First-principles data

Crystal	Space group	System	Functional	Electrical resistivity at 300 K [μΩ-cm]
ZrTaAl2	P4/mmm	-	DFT (PBEsol)	17.4
ZrTiN2	P-6m2	on the lattice of ZrMoN2	DFT (PBEsol)	23.1
Ta2VCN2	Amm2	-	DFT (PBEsol)	22.1
MoRh3	P-6m2	-	DFT (PBEsol)	15.1